| Compound | Symmetry | Functional | Result |
|---|---|---|---|
| La<sub>2</sub>NiPtSi<sub>4</sub> | Amm2, No. 38 | r2SCAN meta-GGA | La-5d N(E<sub>F</sub>) per eV per La atom 0.55; La-4f N(E<sub>F</sub>) per eV per La atom 0.082; Ni-3d N(E<sub>F</sub>) per eV per Ni atom 0.87; Pt-5d N(E<sub>F</sub>) per eV per Pt atom 0.41; Si-3p N(E<sub>F</sub>) per eV per Si atom 0.25 |
| Ce<sub>2</sub>CoRu<sub>3</sub> | R-3m, No. 166 | r2SCAN meta-GGA | worst-axis ρ<sub>0λ</sub> 15.5 ×10⁻¹⁶ Ω m²; transport spin polarisation 15 % |